{"compound": "α-cristobalite SiO2(101) with 4.9 single silanols per nm²", "system": "band of the antisymmetric deformation of CH3 bonded to N (mixed with the umbrella of CH3 bonded to N; 12 modes per cell) at the reacting site after the step La-O-H* + Hf(NMe2)4 → La-O-Hf(NMe2)3* + HNMe2 (earlier: LaCp3 binds at O-H and loses Cp as CpH, then H2O replaces the grafted group's Cp with OH, releasing CpH (twice)), 1.6 nm² cell", "method": "rev-vdW-DF2", "remark": "such values missed their lab check in r2SCAN+rVV10; other bonds also changed, which the equation doesn't show; the product may have lower forms", "harmonic wavenumber (intensity-weighted mean) [cm-1]": 1437}